First-principles data

According to G0W0+BSE, Ba2 K1 O5 Sb1 (Immm) has an Eb^exc of the direct-exciton ground state of 0.693 eV and an index of refraction at 589 nm (excitons included) of 1.896.

At the rVV10 level, Pd2PtSn (P4/mmm) (remark: without LO-TO splitting) shows a top zone-centre optical mode of 185 1/cm.

At the r²SCAN+SOC level, Ti1 Zn3 (P4/mmm) (remark: doubtful) shows an avg. Fermi velocity vF of 5.276 10⁵ m/s.

According to r²SCAN-L, Cs1 Sc1 Se2 (R-3m) has an electron band mass of 0.60 m0.

At the LAK level, Hf2NbMo3 (R-3m) shows a D(E) averaged from about 0.2 eV below to about 0.2 eV above EF of 0.596 states/eV per atom.

At the revTPSS level, Si1 Ti1 Y1 (P4/nmm) shows a computed bandgap energy of 0.00 eV.

At the SevenNet-0+D3(BJ) (machine-learned potential) level, MgZr2O5 (Cmcm) shows a bulk modulus B0 of 141 GPa.

At the r2SCAN meta-GGA level, Cd3 Te4 Zn1 (P-43m) shows an average volume per atom of 33.5 Å³ per atom.

At the MS2 level, Cu1 Hf1 Sc1 (I4mm) (remark: doubtful: it includes the strain energy of another functional's geometry) shows an enthalpy of formation of -0.09 eV/atom.

According to WC, Si2 Te5 (C2/m) has a D(E) averaged from about 0.2 eV below to about 0.2 eV above EF of 0.235 states/eV per atom.

At the r²SCAN+SOC level, rutile HfO2 (P42/mnm) (at 2.5 GPa) shows a computed bandgap energy of 4.47 eV. As measured, HfO2 (monoclinic, P21/c) at ambient pressure has a band gap of 5.7 eV.

According to PET-OMAD-S (machine-learned potential), Ga1 Ge1 Na1 O4 (I-4) has a polycrystalline shear modulus in the Voigt-Reuss-Hill approximation of 20.75 GPa, a polycrystalline Young's modulus (Hill) of 54.12 GPa, a single-crystal elastic constant C11 of 85.90 GPa, a single-crystal elastic constant C12 of 33.00 GPa, a single-crystal elastic constant C13 of 38.54 GPa and a single-crystal elastic constant C33 of 45.35 GPa.